Simulation summary

formula & case & theory & remark & result \\
\hline
C_O + H near the interface of amorphous Al$_2$O$_3$ on amorphous InGaZnO$_4$ & 2.8 Å into the a-InGaZnO$_4$ from interface 1 & HSE06 hybrid DFT & one site in one model; a metastable level; the glass itself may hold the carrier; includes a wider rearrangement of the stack; an unsure charge correction; its depth differs with its charge; this method missed its lab check & (+4/+3) charge transition level above the a-InGaZnO$_4$ VBM 1.86 eV \\
oxygen-vacancy–sulfur complex near the interface of an amorphous SiO$_2$ film on amorphous InGaZnO$_4$ & 0.8 Å into the a-InGaZnO$_4$ from interface 1 & TASK & one site in one model; the passivant doesn't stay bonded at the defect; includes a wider rearrangement of the stack; an unsure charge correction; its depth differs with its charge; the same calculation in HSE06 missed its lab check & (+6/0) charge transition level above the a-InGaZnO$_4$ VBM 1.24 eV \\
C_O + H near the interface of amorphous HfO$_2$ on amorphous InGaZnO$_4$ & 1.0 Å into the a-InGaZnO$_4$ from interface 2 & HSE06 hybrid DFT & one site in one model; a metastable level; the glass itself may hold the carrier; this method missed its lab check & (+2/+1) charge transition level above the a-InGaZnO$_4$ VBM 2.27 eV; (0/-1) charge transition level above the a-InGaZnO$_4$ VBM 2.12 eV \\